DFT results

With r2SCAN, we obtain for Dy16O23(O2) (P1, triclinic) (remark: 4f moments left out) a magnetization M of 0.00 μB per atom.
With r2SCAN, we obtain for VOsIrZn (R-3m, rhombohedral) a magnetization M of 0.00 μB per atom.
Calculations on La2WO6 (P-62c, hexagonal) with r2SCAN+U yield a magnetization M of 0.00 μB per atom.
Calculations on TlCu4Mg8Al3Se16 (P-4m2, tetragonal) with r2SCANh yield a magnetization M of 0.00 μB per atom.
Calculations on Mn2FeOs2Ir (Pmma, orthorhombic) with r2SCAN yield a magnetization M of 0.00 μB per atom.
Calculations on Mo3GaSi5 (Pnma, orthorhombic) with r2SCAN yield a magnetization M of 0.00 μB per atom.
With r2SCAN, we obtain for Zr12ZnAl3 (Im-3m) a magnetization M of 0.00 μB per atom.
With r2SCAN, we obtain for HfAs2O7 (P2_1/c, monoclinic) a magnetization M of 0.00 μB per atom.
With PBEsol, we obtain for RbWO3 (Pm-3m, cubic) a magnetization M of 0.00 μB per atom.
With r2SCAN+U, we obtain for Ba3Fe2Ta6O21 (C2/c, monoclinic) a magnetization M of 0.00 μB per atom.
Calculations on Mg15BeO16 (F-43m, cubic) with r2SCAN0 yield a magnetization M of 0.00 μB per atom.
With r2SCAN, we obtain for Y7In3O2 (I4/mmm) a magnetization M of 0.00 μB per atom.
With r2SCAN, we obtain for Ni4Al7Se2 (P-3m1) a magnetization M of 0.00 μB per atom.
With r2SCAN, we obtain for Pt5AgSn2 (P4/mmm, tetragonal) a magnetization M of 0.00 μB per atom.
With r2SCAN, we obtain for NaSrAs (P-62m) a magnetization M of 0.00 μB per atom.
Calculations on ordered SiTe0.25Se1.75 (P2, monoclinic) with r2SCAN yield a magnetization M of 0.00 μB per atom.
With r2SCAN, we obtain for La2Gd4O9 (C2/m, monoclinic) a magnetization M of 0.00 μB per atom.
With r2SCAN, we obtain for HgTiO3 (C2/c, monoclinic) a magnetization M of 0.00 μB per atom.
With r2SCAN, we obtain for Sb3O3(BO3) (P-1, triclinic) a magnetization M of 0.00 μB per atom.
With r2SCAN, we obtain for BiBO3 (R-3, rhombohedral) a magnetization M of 0.00 μB per atom.
With r2SCAN, we obtain for CaAl2S4 (Pnma, orthorhombic) a magnetization M of 0.00 μB per atom.
With r2SCAN, we obtain for ZrVO (P4/nmm, tetragonal) (remark: the magnetic order is undecided) a magnetization M of 0.00 μB per atom.
With r2SCAN+rVV10, we obtain for La5RhTe4 (P4/nmm, tetragonal) a magnetization M of 0.00 μB per atom.
With r2SCAN+rVV10, we obtain for WCoB (Pnma) a magnetization M of 0.00 μB per atom.
With r2SCAN+U, we obtain for CaFeHfSb2(PO4)6 (R3) (remark: the magnetic order is undecided) a magnetization M of 0.11 μB per atom.
Calculations on BiRhHf15Ti7O48 (Cmm2, orthorhombic) with r2SCANh yield a magnetization M of 0.00 μB per atom.
Calculations on In31Bi29O (Cm, monoclinic) with r2SCAN+rVV10 yield a magnetization M of 0.00 μB per atom.
With r2SCAN, we obtain for LaAc2GaN3 (Cmc2_1, orthorhombic) a magnetization M of 0.00 μB per atom.
Calculations on Pd3Pb3Bi4 (Cmcm) with r2SCAN+rVV10 yield a magnetization M of 0.00 μB per atom.
With r2SCAN+rVV10, we obtain for MgInO(PO4) (Pnma, orthorhombic) a magnetization M of 0.00 μB per atom.
Calculations on SrIr2O6 (P-31m, trigonal) with HSE06 (remark: the magnetic order is undecided) yield a magnetization M of 0.00 μB per atom.
With r2SCAN, we obtain for Al4Ge3O12 (I222, orthorhombic) a magnetization M of 0.00 μB per atom.